Computed values

[r2SCAN meta-GGA] Zr2PdSb in P2_1/m: interband ε2 averaged over 800–2500 nm = 33
[r2SCAN meta-GGA] W8Ru in I4/mmm: interband ε2 averaged over 800–2500 nm = 53
[r2SCAN meta-GGA] HfPtSi2 in Cmcm: interband ε2 averaged over 800–2500 nm = 37
[r2SCAN meta-GGA] Sr3Zn2Sn4 in C2/m: interband ε2 averaged over 800–2500 nm = 15